H2S adsorbed on bare Au(111), coverage 0.86 per nm², intact by rev-vdW-DF2 (remark: the real surface's reconstruction is left out) → min. d(S–Au), adsorbate S to surface Au 2.67 Å